We ran HSE06 with spin-orbit coupling on Cu₂HgSnTeS₃ (space group Cm, No. 8) and found that its valley splitting Δ_v of the valence band edge at the HSE06 level is 0.000 meV and its direct–fundamental bandgap difference ΔE_g in HSE06 with SOC is 0.00 eV.